First-principles data

Rb2MnGaO4 [I-4] | DFT (PBE) | theoretical density 4.48 g/cc | E_coh per atom 4.22 eV atom⁻¹
Ni2ZnGaGe [P3m1] | r2SCAN meta-GGA | atomic volume 13.5 A^3/atom
MgCo4Sn [F-43m] | DFT (PBEsol) | atomic volume 13.0 A^3/atom
BaRhSi [Pnma] | optB86b-vdW | atomic volume 25.6 A^3/atom
YFe2O4 [R-3m] | r2SCAN+U | atomic volume 12.6 A^3/atom
Li3TaS4 [I-42m] | r2SCANh | theoretical direct band gap 3.05 eV | theoretical density 3.30 g/cc
CuMg2GaS4 [Pc] | HSE06 hybrid DFT | theoretical direct band gap 3.07 eV
Re2FeB2 [Immm] | r2SCAN meta-GGA | site magnetic moment (max.) 1.62 μB | μ_0M_s 0.35 T | magnitude of the spin polarization at the Fermi level 19 % | energy advantage of parallel spin alignment over the best alternative arrangement 16.9 meV per magnetic atom
MnVO4 [Imma] | r2SCAN+U | theoretical bandgap 0.17 eV
Si4BiAs5 [P-3m1] | r2SCAN+rVV10 | formation energy per atom -0.04 eV atom⁻¹
pyrite-type MgTe2 [Pa-3] | rev-vdW-DF2 | theoretical density 5.27 g/cc | decomposition energy (negative if stable) -15 meV atom⁻¹
cubic K2HfCl6 | HSE06 hybrid DFT | theoretical direct band gap 5.33 eV